clean Si-Co-Si trilayer-terminated CoSi₂(111), surface Co atom (bonded to 7 Si, and to Zn of the adsorbate; 0.6 Å below the adsorbate-free surface's top heavy atom; one of 2 alike) beside reacted ZnEt2 (split into C2H5Zn (on Co and Si) and C2H5 (on Si)), at a coverage of 0.91/nm²
functional: r2SCAN ΔSCF on r2SCAN+rVV10 geometries
remark: its lab check passed, but had no case like this; other products may be lower
core-level Co 2p3/2 binding-energy shift (relative to the substrate's own line): -0.28 eV
initial-state part of the Co 2p3/2 shift (relative to the substrate's own line): -0.13 eV
final-state (screening) part of the Co 2p3/2 shift (relative to the substrate's own line): -0.15 eV

bare Co(0001) slab, surface Co atom (bonded to 9 Co, and to Mo of the adsorbate; 0.2 Å below the adsorbate-free surface's top heavy atom) beside the adsorbed product of the step MoF6 → MoF5* + F*, at a coverage of 1.19/nm²
functional: r2SCAN ΔSCF on r2SCAN+rVV10 geometries
remark: its lab check passed, but had no case like this; the product may have lower forms; about the mean of a spin-split line
core-level Co 2p3/2 binding-energy shift (relative to the substrate's own line): -0.08 eV
initial-state part of the Co 2p3/2 shift (relative to the substrate's own line): 0.06 eV
final-state (screening) part of the Co 2p3/2 shift (relative to the substrate's own line): -0.14 eV